Computed values

Within r2SCAN + T-matrix and Boltzmann transport, P_O in bromellite (BeO) (neutral, 1 unpaired electron, 1e20 defects/cm³, averaged over directions) (remark: this method missed its lab check; leaves out scattering by the defect's spin or reorientation; the change in the bonds probably reaches beyond the atoms calculated) is found to have a lattice thermal conductivity at 200 K of 156 W/(m K), a lattice thermal conductivity at 400 K of 110 W/(m K) and a lattice thermal conductivity at 600 K of 82.3 W/(m K).

one nickel atom on a free-standing graphene sheet with a 21.8° tilt boundary of 5- and 7-membered carbon rings (where it lands, in a periodic sheet of 96 atoms) was studied in r2SCAN+rVV10, where its work function (on the atom's side) equals 4.17 eV.

Within LAK on r2SCAN geometries, an In atom (bonded to 6 O; 3.77 Å from the defect) at interstitial H (charge -1; as H on metal; nearest metals Zn at 1.6 Å, Ga at 1.8 Å, In at 3.1 Å, Ga at 3.2 Å and Ga at 3.2 Å) in amorphous In-Ga-Zn oxide (In:Ga:Zn = 1:2:1) (remark: such values missed their lab check, which had only other elements; a learned potential made the glass; usually not the lowest form at this charge) is found to have a quadrupole coupling C_Q of ¹¹⁵In of 94 MHz.

A Ga atom (with a share of the trapped electrons; neighbours O at 1.83, 1.88 and 1.95 Å; nearest metal Ga at 2.87 Å; 1.61 Å from the defect) at an O vacancy (charge 0; the missing O was bonded to 2 Ga and 1 Zn; nearest metals Ga at 1.6 Å, Ga at 1.7 Å, Zn at 1.8 Å, Ga at 3.7 Å and Zn at 3.9 Å) in non-crystalline In–Ga–Zn oxide with [In]:[Ga]:[Zn] = 1:3:2 was studied in HSE06 ΔSCF on r2SCAN geometries (remark: not checked against measurements; a learned potential made the glass), where its core-level Ga 2p binding-energy shift (relative to its element's mean in the defect-free film) equals -0.43 eV.

Within DFT-LDA, Ga0.75Sc0.25N (wurtzite), Al content 50% of cation sites (stress-free, one quasi-random Al24Sc12Ga12N48 cell, single domain) (remark: not checked against measurements) is found to have a piezoelectric constant e33 of 2.17 C/m², a piezoelectric constant e31 of -0.70 C/m², a piezoelectric constant e15 of -0.30 C/m² and a piezoelectric constant e31,f of a clamped film of -1.85 C/m².

Within ωB97M-V/C-PCM//B3LYP-D4 with no outer waters, the binding equilibrium C6H5O7³⁻ + [Co(H2O)6]²⁺ ⇄ [Co(C6H5O7)(H2O)3]⁻ + 3 H2O (aqueous) (ligand, in any protonation state: citrate) (remark: the same calculation in ωB97M-V/SMD missed its lab check) is found to have a log10 of the binding constant at 25 °C of 29.8.

Within r2SCAN meta-GGA, the Σ41 (443)[1-10] symmetric tilt grain boundary in bcc Ta is found to have a shortest Ta-Ta distance of 2.52 Å.

YWC2 in Pnma (r2SCAN structure, axes b < a < c) was studied in HSE06 hybrid DFT, where its ballistic conductance per area (across the (001) plane) equals 0.341 ×10¹⁵ S/m², its ballistic conductance per area (across the (100) plane) equals 0.241 ×10¹⁵ S/m², its ballistic conductance per area (across the (010) plane) equals 0.390 ×10¹⁵ S/m², its ballistic conductance per area (across the (110) plane) equals 0.362 ×10¹⁵ S/m², its ballistic conductance per area (across the (101) plane) equals 0.281 ×10¹⁵ S/m² and its ballistic conductance per area (across the (011) plane) equals 0.383 ×10¹⁵ S/m².